Computed values

1. MoSe2 [P21/m], sheet, 1 layer: PBE+D3(BJ) cleavage energy 0.52 J/m2
2. orthorhombic PdTh [Pnma, No. 62], (001) face, 5.8 Å thick film: DFT-PBEsol surface energy 1.54 J/m2
3. B1 magnesium oxide, (001) face, 17.0 Å thick film: HSEsol calculated band gap 5.04 eV; vs expt.: bulk MgO (NaCl type, Fm-3m): band gap 8.0 eV
4. monoclinic GeSiO$_{4}$ [C2, No. 5], (100) face, 4.2 Å thick film: DFT-PBE calculated band gap 4.12 eV
5. SrCu2Sb2 [P4/nmm], (110) surface, 9.0 Å film: DFT (r2SCAN) surface energy 0.66 J/m2
6. SbSI [Pnma], neutral S interstitial, 24-atom cell: PBE+D3(BJ) largest shift of a host atom 1.333 Å
7. W2MoO9 [Cmmm]: DFT-PBE lattice constant a 5.416 Å, lattice constant b 16.25 Å, lattice constant c 3.829 Å, density 5.989 g/cm³, mean distance to the nearest neighbour 1.913 Å, mean distance from W to its 6 nearest neighbours 1.917 Å
8. Zr4Sc2GaTe2 [Amm2]: DFT (r2SCAN) formation energy -0.76 eV/atom
9. Cd2MnS3 [P3m1], Se substituting for S (next to 3 Cd and 1 Mn), 1 in 12: MACE-MPA-0 (machine-learned potential) (remark: not the ground state) substitution energy 0.17 eV
10. orthorhombic Fe$_{2}$PbS$_{3}$ [Cmcm, No. 63]: SevenNet-0 (machine-learned potential) (remark: doubtful: it relaxed to a cell whose proportions differ from the given one's by over 8%) bulk modulus 21 GPa
11. hexagonal CrTiB [P-62m, No. 189]: DFT-PBEsol density of states within about 0.4 eV of the Fermi level 0.805 states/eV per atom, spin polarisation near the Fermi level 20.85 %, largest spin moment on one atom 0.755 μB
12. tetragonal Bi$_{2}$MnCa [P4/nmm, No. 129], (100) face, 4.6 Å thick film: DFT (LDA) (remark: not the ground state) work function 4.18 eV
13. titanium dioxide, (101) surface slab, roughly 10 Å in thickness, outermost O sites occupied by S: DFT-PBE electron affinity 5.64 eV
14. tetragonal ThGeSe [I4/mmm, No. 139], neutral Th vacancy defect, vs. pure elements, 30 atoms/cell: DFT (r2SCAN) (remark: doubtful) formation energy 5.33 eV
15. CsCl-type ruthenium aluminide, (110) face, 6.3 Å thick film: DFT-PBE density of states within about 0.2 eV of the Fermi level 0.911 states/eV per atom
16. tetragonal In$_{2}$PAs [I-42d, No. 122]: MACE-MPA-0 (machine-learned potential) lowest optical phonon at the zone centre (negative if imaginary) 63.76 cm⁻¹